DFT results

Crystal, Space group, Functional, Result
Ru2MnAs, Fm-3m, r2SCAN, largest local spin moment inside an integration sphere 3.64 μB
MnCr2C, Cmcm, r2SCAN, E_form 0.06 eV/atom
BaC2S2O6F6, C2/c, r²SCAN+rVV10, electron effective mass m* (in-plane) 2.1 mₑ; electron effective mass mn* (density of states) 3.6 mₑ; effective conduction band density of states (300 K) 1.7e+20 per cm³; splitting between the lowest and second-lowest conduction bands 0.00 eV; valence-band hole effective mass 9.1 mₑ; in-plane hole effective mass 6.1 mₑ
FeZr3Sc3Te2, P-62m, r2SCAN, abs(m_spin) on Fe (SOC) 1.96 μB
SnRb2Ge3O9, P63/m, r2SCAN, energy above the convex hull 0.0 meV atom⁻¹; cohesion energy 4.73 eV/atom; crystal density 4.66 g/cm³; E_form (SOC) -1.931 eV/atom
Ni6Pr3Si2, Im-3m, r2SCAN, reflection dip wavelength λ_dip 490 nm; reflectance at the dip 46 %
Mn7H4P6O24, P-1, r²SCAN+U, elastic stiffness C45 -2.5 GPa; elastic stiffness C46 -2.1 GPa; elastic stiffness C56 -2.7 GPa
Al2Ni4La2Ca, C2/m, r2SCAN, calculated E_gap 0.00 eV